First-principles data

HfMoS$_{4}$ (P-6m2, hexagonal) | PBE+D3(BJ) | ΔE$_{f}$: -1.17 eV/atom